{"formula": "Co2PtNiAl4", "sg": "R-3m", "xc": "r²SCAN+rVV10", "density of states within about 0.4 eV of the Fermi level [states/eV per atom]": 0.230, "spin polarisation near the Fermi level [%]": 34.44, "largest spin moment on one atom [μB]": 1.214}
{"formula": "CoAl5", "sg": "I4/mcm", "case": "neutral Co-on-Al antisite (9-fold site), 24-atom cell", "xc": "r2SCAN", "density of states within about 0.4 eV of the Fermi level [states/eV per atom]": 0.382}
{"formula": "ordered In₀.₂₅Ga₀.₇₅", "sg": "P4mm", "case": "Ge-for-In substitution (Ge(In)), site fraction 1/8", "xc": "r2SCAN", "density of states within about 0.4 eV of the Fermi level [states/eV per atom]": 0.380}
{"formula": "YAuSi", "sg": "Cmc2₁", "xc": "TM", "density of states within about 0.4 eV of the Fermi level [states/eV per atom]": 0.438}
{"formula": "PtPd₂Cu₉", "sg": "P4/mmm", "case": "neutral Cu vacancy (V(Cu)) (site 1 of 4), supercell size: 48 atoms", "xc": "HSE12", "density of states within about 0.4 eV of the Fermi level [states/eV per atom]": 0.225}
{"formula": "Th₂Al₂C₃", "sg": "Pnnm", "xc": "HSE06", "density of states within about 0.4 eV of the Fermi level [states/eV per atom]": 0.080}
{"formula": "Pd₂In", "sg": "C2/m", "case": "neutral Pd vacancy (V(Pd)) (next to 6 In and 6 Pd), supercell size: 36 atoms", "xc": "PBEsol", "density of states within about 0.4 eV of the Fermi level [states/eV per atom]": 0.347}
{"formula": "Mn₃N₂ (manganese(II) nitride)", "sg": "P4/mmm", "case": "Zn-for-Mn substitution (Zn(Mn)) (5-fold site), site fraction 1/24", "xc": "r²SCAN+rVV10", "density of states within about 0.4 eV of the Fermi level [states/eV per atom]": 0.290, "spin polarisation near the Fermi level [%]": 0.87, "net spin moment of the cell [μB]": 4.335, "largest spin moment on one atom [μB]": 3.600}
{"formula": "Ca₂Ni₂Zn", "sg": "Immm", "case": "neutral Ni vacancy (V(Ni)), supercell size: 40 atoms", "xc": "r²SCAN+rVV10", "density of states within about 0.4 eV of the Fermi level [states/eV per atom]": 0.526}
{"formula": "TiRuNiAl", "sg": "F4̄3m", "case": "neutral Al on the Ti site (Al(Ti)), supercell size: 32 atoms", "xc": "PBEsol", "density of states within about 0.4 eV of the Fermi level [states/eV per atom]": 0.634}
{"formula": "1T-tantalum disulfide", "case": "Mo-for-Ta substitution (Mo(Ta)), site fraction 1/9", "xc": "HSE06+D3(BJ)", "remark": "doubtful: a reported test of magnetic order or of stability may not show what is said of it", "density of states within about 0.4 eV of the Fermi level [states/eV per atom]": 0.260}
{"formula": "Pd₅Ni₃", "sg": "P4/mmm", "xc": "optB88-vdW", "density of states within about 0.4 eV of the Fermi level [states/eV per atom]": 1.484, "spin polarisation near the Fermi level [%]": -50.80, "largest spin moment on one atom [μB]": 0.857}
{"formula": "Ag₂GaSnSe₄", "sg": "I4̄", "xc": "HSE06", "density of states within about 0.4 eV of the Fermi level [states/eV per atom]": 0.298}
{"formula": "AgMnTiS₄", "sg": "Imma", "case": "neutral Ti on the Mn site (Ti(Mn)), supercell size: 28 atoms", "xc": "r2SCAN", "density of states within about 0.4 eV of the Fermi level [states/eV per atom]": 0.376, "spin polarisation near the Fermi level [%]": 9.89, "net spin moment of the cell [μB]": 4.698, "largest spin moment on one atom [μB]": 3.824}
{"formula": "Sc₅Co₂Au", "sg": "Fmmm", "case": "neutral Co on the Au site (Co(Au)), supercell size: 32 atoms", "xc": "PBEsol", "density of states within about 0.4 eV of the Fermi level [states/eV per atom]": 1.010}
{"formula": "Ga₂AlN₂P", "sg": "P3m1", "xc": "PBEsol", "density of states within about 0.4 eV of the Fermi level [states/eV per atom]": 0.100}